When a Zn atom (bonded to 4 O; 3.52 Å from the defect) at interstitial H (charge -1; as H on metal; nearest metals Zn at 1.7 Å, Zn at 1.7 Å, Zn at 2.6 Å, Zn at 2.7 Å and Zn at 2.9 Å) in amorphous In-Zn oxide (In:Zn = 1:2) is calculated with LAK on r²SCAN geometries (remark: such values missed their lab check; a learned potential made the glass; usually not the lowest form at this charge; includes a lasting rearrangement of the glass), the ⁶⁷Zn C_Q is 25.4 MHz.